tetragonal BeZnSe₂ (P-4m2); HISS (remark: doubtful: it includes the strain energy of another functional's geometry); ΔH_mix relative to ZnSe (F-43m) and BeSe (F-43m) 31.09 meV/atom